Calculated properties

transition-state theory on rev-vdW-DF2//r2SCAN+rVV10 run on SiOCH, modeled as methylated amorphous SiO₂ with 2.8 Si-CH₃ and 1.4 OH per nm², reaction benzotriazole → C6H4N3* + H* (by N-H scission, opening one of the surface's Si-O bonds), in-plane cell area 1.45 nm², pressure of the gas 10 Pa (remark: this method missed its lab check on sticking probabilities; one patch of a glass that a learned potential made; the product can fall back, so it assumes a further step that takes 1 s; the slab may have a lower form; with estimated vibrations) finished: common logarithm of the net per-site reaction rate in s⁻¹ at 150 °C, competition from other reactions ignored = -26.2, common logarithm of the net per-site reaction rate in s⁻¹ at 250 °C, competition from other reactions ignored = -24.0, common logarithm of the net per-site reaction rate in s⁻¹ at 350 °C, competition from other reactions ignored = -22.6, common logarithm of the net per-site reaction rate in s⁻¹ at 450 °C, competition from other reactions ignored = -21.5